Calculated properties

rhombohedral hafnium tin carbide (R3m) by r²SCAN => Hf 5d PDOS per atom integrated over occupied states 3.0, centroid of the occupied Hf 5d PDOS (E_F = 0) -3.14 eV, Sn 5s PDOS per atom integrated over occupied states 1.4, centroid of the occupied Sn 5s PDOS (E_F = 0) -7.75 eV, Sn 5p PDOS per atom integrated over occupied states 2.7, centroid of the occupied Sn 5p PDOS (E_F = 0) -3.31 eV
cubic Co-Ir-Zn-Ga compound CoIrZnGa (F-43m) by r²SCAN => Ga 4s PDOS per atom integrated over occupied states 1.2, centroid of the occupied Ga 4s PDOS (E_F = 0) -7.85 eV, Ga 4p PDOS per atom integrated over occupied states 2.7, centroid of the occupied Ga 4p PDOS (E_F = 0) -4.48 eV
monoclinic Pd(NH3)4Cl2·4NH3 (P21/c) by r2SCAN+rVV10 => Pd 4d PDOS per atom integrated over occupied states 8.7, DOS-weighted average of E − E_VBM over occupied Pd 4d states -1.00 eV, N 2p PDOS per atom integrated over occupied states 4.3, DOS-weighted average of E − E_VBM over occupied N 2p states -4.85 eV, H 1s PDOS per atom integrated over occupied states 0.5, DOS-weighted average of E − E_VBM over occupied H 1s states -6.27 eV
orthorhombic Y-Pd-Au compound YPd6Au6 (Immm) by r²SCAN => Y 4d PDOS per atom integrated over occupied states 1.8, centroid of the occupied Y 4d PDOS (E_F = 0) -3.39 eV, Pd 4d PDOS per atom integrated over occupied states 9.4, centroid of the occupied Pd 4d PDOS (E_F = 0) -2.54 eV, Au 5d PDOS per atom integrated over occupied states 9.7, centroid of the occupied Au 5d PDOS (E_F = 0) -4.11 eV
orthorhombic Y4SnSe2 (yttrium tin selenide) (Cmcm) by r2SCAN+rVV10 => Se 4p PDOS per atom integrated over occupied states 4.5, centroid of the occupied Se 4p PDOS (E_F = 0) -5.01 eV
C12H12BF2N3O (P-1) by r2SCAN+rVV10 => C 2p PDOS per atom integrated over occupied states 2.7, DOS-weighted average of E − E_VBM over occupied C 2p states -4.76 eV, H 1s PDOS per atom integrated over occupied states 0.7, DOS-weighted average of E − E_VBM over occupied H 1s states -4.81 eV, B 2p PDOS per atom integrated over occupied states 1.0, DOS-weighted average of E − E_VBM over occupied B 2p states -6.88 eV
monoclinic HPbSe (P21/c) by r2SCAN+rVV10 => Pb 6s PDOS per atom integrated over occupied states 1.9, DOS-weighted average of E − E_VBM over occupied Pb 6s states -7.22 eV, Pb 6p PDOS per atom integrated over occupied states 1.6, H 1s PDOS per atom integrated over occupied states 1.0, DOS-weighted average of E − E_VBM over occupied H 1s states -6.31 eV, Se 4p PDOS per atom integrated over occupied states 4.6
monoclinic C4H3N3O4 (P21/c) by r2SCAN+rVV10 => C 2p PDOS per atom integrated over occupied states 2.2, DOS-weighted average of E − E_VBM over occupied C 2p states -5.94 eV, H 1s PDOS per atom integrated over occupied states 0.5, DOS-weighted average of E − E_VBM over occupied H 1s states -7.23 eV, O 2p PDOS per atom integrated over occupied states 4.5, DOS-weighted average of E − E_VBM over occupied O 2p states -2.94 eV
orthorhombic Ni-Rh compound Ni2Rh (Immm) by r²SCAN => Ni 3d PDOS per atom integrated over occupied states 8.7, centroid of the occupied Ni 3d PDOS (E_F = 0) -2.25 eV, Rh 4d PDOS per atom integrated over occupied states 8.3, centroid of the occupied Rh 4d PDOS (E_F = 0) -3.16 eV
orthorhombic Sc6Rh5Ge (scandium rhodium germanide) (Immm) by r²SCAN => Sc 3d PDOS per atom integrated over occupied states 1.8, centroid of the occupied Sc 3d PDOS (E_F = 0) -2.57 eV, Rh 4d PDOS per atom integrated over occupied states 8.4, centroid of the occupied Rh 4d PDOS (E_F = 0) -2.82 eV, Ge 4s PDOS per atom integrated over occupied states 1.5, centroid of the occupied Ge 4s PDOS (E_F = 0) -9.08 eV
tetragonal Pt9In2Sb (platinum indium antimonide) (P4/mmm) by r²SCAN => Pt 5d PDOS per atom integrated over occupied states 9.0, centroid of the occupied Pt 5d PDOS (E_F = 0) -3.28 eV, In 5s PDOS per atom integrated over occupied states 1.2, centroid of the occupied In 5s PDOS (E_F = 0) -6.36 eV, In 5p PDOS per atom integrated over occupied states 2.0, centroid of the occupied In 5p PDOS (E_F = 0) -4.82 eV
hexagonal La-Pd-In compound LaPd2In3 (P6/mmm) by r²SCAN => La 5d PDOS per atom integrated over occupied states 2.0, centroid of the occupied La 5d PDOS (E_F = 0) -1.90 eV, La 4f PDOS per atom integrated over occupied states 0.1, centroid of the occupied La 4f PDOS (E_F = 0) -1.57 eV, Pd 4d PDOS per atom integrated over occupied states 9.3, centroid of the occupied Pd 4d PDOS (E_F = 0) -3.00 eV